Computed values

At the BLYP level, IrCo4Ni3 (P3m1, no. 156) shows a density of states within about 0.2 eV of the Fermi energy of 1.198 states/eV per atom, a degree of spin polarisation around EF of -50.45 % and a highest spin moment of any atom of 1.647 μB.